DFT results

According to ωB97M-V//r²SCAN+rVV10, the reaction O-H* + HfCpCl3 → O-HfCl3* + CpH (HfCpCl3 = trichloro(cyclopentadienyl)hafnium) on β-Si3N4(0001) with 6.0 OH and 6.0 NH per nm² (1.50 nm² cell) (remark: r2SCAN+rVV10 missed its lab check on barriers; includes a surface proton's move; the slab has a lower form) has an activation energy E_a referenced to the adsorbed state of 1.97 eV.
At the ωB97M-V//r²SCAN+rVV10 level, the etch step (*O)2(*SiH)SiH + HCl(g) → (*O)2SiHCl + *SiH2 (HCl breaking the Si-Si dimer bond; O inserted in two of its back bonds) on Si(100)-(2×1), with one H on each dimer atom (1.18 nm² cell) (remark: r2SCAN+rVV10 missed its lab check on barriers) shows an activation energy E_a, referenced to the adsorbed state of 1.41 eV, a transition-state energy vs. reactants at infinite separation of 1.29 eV, a backward reaction barrier of 2.88 eV and an overall barrier height, max(E_j − E_i) for state j after state i of 1.41 eV.
At the r²SCAN+rVV10 level, the reaction O-H* + MoF6 → O-MoF5* + HF on non-crystalline RuO2 skin on Ru(0001) carrying 3.8 OH groups per nm² (native oxide of ruthenium, modelled) (simulation cell cross-section 1.57 nm²) (remark: this method missed its lab check on barriers; a higher saddle may lie on the way; a structure isn't fully relaxed; one patch of a glass that a learned potential made; the reference surface relaxed to a lower form) shows an activation energy E_a referenced to the adsorbed state of 0.50 eV and an E_TS − E(separated reactants) of -1.09 eV.
According to r²SCAN+rVV10, the reaction BCl3 → BCl2* + Cl* (dissociative adsorption) on Cu(111) clean surface (periodic surface cell, 0.88 nm²) (remark: this method missed its lab check on barriers) has an E_a (relative to the adsorbed state) of 0.16 eV, a saddle-point energy relative to the separated reactants of -0.58 eV, a backward reaction barrier of 0.44 eV and an overall kinetic barrier (largest cumulative energy climb between any state and a later one) of 0.16 eV.
According to r²SCAN+rVV10, the reaction C3H9Si* + H2O → C3H10OSi + H* at a full inhibitor layer of (dimethylamino)trimethylsilane (bound by SiMe3(NMe2) + H* → SiC3H9* + C2H7N; 2.7 per nm²) on native oxide of molybdenum, modeled as amorphous MoO3 with 4.1 OH per nm² (simulation cell cross-section 1.46 nm²) (remark: this method missed its lab check on layers' densities and losses; an approximate top, which may be no true saddle; one patch of a glass that a learned potential made) has an activation energy E_a referenced to the adsorbed state of 1.29 eV and an E_TS − E(separated reactants) of 0.84 eV.
At the HSE06-D3(BJ)//r²SCAN+rVV10 level, the reaction Ru(CO)3(tmm·H)* + H2 → RuH(CO)3(tmm·H)* + H* (with that H on an atom that held the fragment, and then RuC7H8O3 leaves to the gas) on O-Ru(CO)3(tmm·H)* on amorphous Ta2O5 (4.7 OH nm⁻²) formed by chemisorption of Ru(tmm)(CO)3 at a surface O-H site (simulation cell cross-section 1.27 nm²) (remark: not checked against measurements; one patch of a glass that a learned potential made; the slab has a lower form) shows an activation energy E_a referenced to the adsorbed state of 1.07 eV, an E_TS − E(separated reactants) of 0.75 eV, an energy of the adsorbed products relative to the separated reactants of -1.05 eV, a reaction energy to the fully separated products, referenced to the separated reactants of 0.22 eV and a by-product desorption energy of 1.27 eV.
According to PBE0-D3(BJ) on r²SCAN+rVV10 geometries, the reaction Al-O + HF → Al-F + H-O of one molecule with one Al-O bond in amorphous Al2O3 network (bond with min. E_TS among those tested) (remark: barely checked against measurements; a learned potential made the glass; probably about 0.2 eV too low, to judge by coupled cluster on molecules; the search is unsure in glasses with a metal; the molecule may have easier ways to react; includes the molecule's move from another atom, where it may react more easily) has an activation energy relative to the molecule's lowest-energy state next to the bond of 0.04 eV.
At the r²SCAN+rVV10 level, the reaction SiH3CH3(g) → SiH2CH3* + H* (dissociative adsorption) at the two atoms of one dimer (bare Si and bare Si) on clean Si(001)-(2×1) with one subsurface C atom just below the reaction site (periodic surface cell, 2.36 nm²) (remark: this method missed its lab check on barriers) shows an E_a (relative to the adsorbed state) of 0.28 eV, a saddle-point energy relative to the separated reactants of -0.29 eV and a backward reaction barrier of 2.17 eV.
According to ωB97M-V//r²SCAN+rVV10 with a CCSD(T) cluster correction, the reaction PH3(g) + H* → PH2* + H2(g) (exchange with a surface group; the two bonds swap partners) at a surface Sn atom next to Ge on hydrogen-terminated Ge(001)-2×1 surface (periodic surface cell, 2.56 nm²) (remark: not checked against measurements) has an E_a (relative to the adsorbed state) of 2.10 eV, a saddle-point energy relative to the separated reactants of 1.88 eV, a reverse activation energy from the adsorbed products of 2.33 eV and an energetic span of the reaction path, desorption included (largest rise from any state to a later one) of 2.10 eV.
At the optB88-vdW//r²SCAN+rVV10 level, the reaction O-H* + SiH3(NSi2H6) → O-SiH2(NSi2H6)* + H2 on amorphous SiO2 with 4.1×10¹⁴ OH/cm² (simulation cell cross-section 1.45 nm²) (remark: r2SCAN+rVV10 missed its lab check on barriers; one patch of a glass that a learned potential made; the slab has a lower form) shows an activation energy E_a referenced to the adsorbed state of 1.67 eV and an E_TS − E(separated reactants) of 0.72 eV.
At the r²SCAN+rVV10 level, the reaction H* + H* → H2(g) (recombinative desorption) at an adatom and the nearest rest atom (Si-H and Ge-H) on otherwise clean Si(111)-2×2 with adatoms (1.54 nm² cell) (remark: this method missed its lab check on barriers) shows an activation barrier of 2.07 eV and a reverse activation energy from the adsorbed products of 0.90 eV.
According to HSE06-D3(BJ)//r²SCAN+rVV10, the etch step CF3I(g) → CF3 (on 2 Mg and 1 O) + I (on 2 Mg) (CF3I breaking its C-I bond) on clean MgO(100) surface (supercell cross-section 1.41 nm²) (remark: not checked against measurements; a lower path may exist) has a forward barrier from the adsorbed state of 2.44 eV, a relative TS energy (separated reactants = 0) of 1.89 eV, a ΔE‡_rev of 3.75 eV and an E_a,overall (largest value of later-state energy minus earlier-state energy) of 2.44 eV.